Simulation summary

A Cl atom (bonded to Zn of the surface) of reacted SiH2Cl2 (split into ClH2Si (on O) and Cl (on Zn)) on hydroxyl-terminated wurtzite ZnO(0001) with bridging OH at a surface density of 5.6 nm⁻² (coverage 0.92 per nm²) was studied in r2SCAN+rVV10 (remark: the slab has an unscreened polarization field; other products may be lower), where its bond length between adsorbate Cl and surface Zn equals 2.38 Å and its height above the topmost non-hydrogen atom of the adsorbate-free surface equals 0.6 Å.